Calculated properties

crystal  space group  functional  result
Zn3Pt2La  C2/m, #12  DFT-r2SCAN  unscreened Drude plasma energy 4.20 eV; minimum unscreened ħω_p over polarizations 3.06 eV; lowest-energy plasmon 12.16 eV; negative of the ratio of the real to the imaginary part of the permittivity at 633 nm 0.58; solar absorptance αs (opaque) 36 %; luminous transmittance of a 10 nm thick film 30 %
Au2Pd2Ca3Ge4  Immm, #71  DFT-r2SCAN  unscreened Drude plasma energy 4.23 eV; minimum unscreened ħω_p over polarizations 3.15 eV; lowest-energy plasmon 12.63 eV; negative of the ratio of the real to the imaginary part of the permittivity at 633 nm 0.47; solar absorptance αs (opaque) 42 %; luminous transmittance of a 10 nm thick film 46 %
Cu2PdY3  P4/mmm, #123  DFT-r2SCAN  unscreened Drude plasma energy 4.93 eV; minimum unscreened ħω_p over polarizations 4.20 eV; lowest-energy plasmon 11.79 eV; negative of the ratio of the real to the imaginary part of the permittivity at 633 nm 0.62; solar absorptance αs (opaque) 39 %; luminous transmittance of a 10 nm thick film 52 %
Zr2HfAs2  P4/mbm, #127  DFT-r2SCAN  unscreened Drude plasma energy 2.61 eV; lowest-energy plasmon 19.05 eV; solar absorptance αs (opaque) 46 %; luminous transmittance of a 10 nm thick film 28 %; spectral extent of optical hyperbolicity 0.00 eV; mean interband ε″ (800–2500 nm) 41
ZrMoC2  R-3m  DFT-r2SCAN  unscreened Drude plasma energy 4.51 eV; minimum unscreened ħω_p over polarizations 4.02 eV; lowest-energy plasmon 18.24 eV; solar absorptance αs (opaque) 44 %; luminous transmittance of a 10 nm thick film 27 %; spectral extent of optical hyperbolicity 0.00 eV
IrCo5  P-62m, #189  DFT-r2SCAN  unscreened Drude plasma energy 5.35 eV; negative of the ratio of the real to the imaginary part of the permittivity at 633 nm 0.12; solar absorptance αs (opaque) 33 %; luminous transmittance of a 10 nm thick film 11 %; spectral extent of optical hyperbolicity 0.00 eV; mean interband ε″ (800–2500 nm) 42
ordered BaZn2Ga1.5Al0.5  P-4m2, #115  DFT-r2SCAN  unscreened Drude plasma energy 5.19 eV; minimum unscreened ħω_p over polarizations 4.49 eV; lowest-energy plasmon 11.29 eV; solar absorptance αs (opaque) 40 %; luminous transmittance of a 10 nm thick film 24 %; spectral extent of optical hyperbolicity 0.00 eV
RhMo2V5  I4/mmm, #139  DFT-r2SCAN  unscreened Drude plasma energy 5.14 eV; lowest-energy plasmon 10.90 eV; negative of the ratio of the real to the imaginary part of the permittivity at 633 nm 0.20; solar absorptance αs (opaque) 33 %; luminous transmittance of a 10 nm thick film 16 %; spectral extent of optical hyperbolicity 0.00 eV
In4AgPd3Sr2  P-4m2, #115  DFT-r2SCAN  unscreened Drude plasma energy 4.85 eV; minimum unscreened ħω_p over polarizations 3.95 eV; lowest-energy plasmon 10.19 eV; negative of the ratio of the real to the imaginary part of the permittivity at 633 nm 1.1; solar absorptance αs (opaque) 29 %; luminous transmittance of a 10 nm thick film 39 %
Bi2Zr6Hf  P-62m, #189  DFT-r2SCAN  unscreened Drude plasma energy 1.57 eV; minimum unscreened ħω_p over polarizations 1.45 eV; lowest-energy plasmon 16.62 eV; negative of the ratio of the real to the imaginary part of the permittivity at 633 nm 0.10; solar absorptance αs (opaque) 43 %; luminous transmittance of a 10 nm thick film 24 %
AlV8Ta3  R3m, #160  DFT-r2SCAN  unscreened Drude plasma energy 2.73 eV; minimum unscreened ħω_p over polarizations 2.52 eV; lowest-energy plasmon 20.20 eV; solar absorptance αs (opaque) 38 %; luminous transmittance of a 10 nm thick film 14 %; spectral extent of optical hyperbolicity 0.00 eV
AuRhSc2  P4/mmm, #123  DFT-r2SCAN  unscreened Drude plasma energy 6.06 eV; minimum unscreened ħω_p over polarizations 5.67 eV; lowest-energy plasmon 11.43 eV; negative of the ratio of the real to the imaginary part of the permittivity at 633 nm 0.55; solar absorptance αs (opaque) 40 %; luminous transmittance of a 10 nm thick film 54 %